First-principles data

Q: What does PBE+D3 give for AlBN2 [R3m] (remark: doubtful)?
A: The hole mass (harmonic mean over directions) is 0.692 m_e.